DFT results

compound & system & theory & ionisation energy [eV] \\
\hline
ordered SnSe$_{0.5}$Te$_{0.5}$ & freestanding sheet, -1% biaxial strain in its plane & HSE06 & 4.32 \\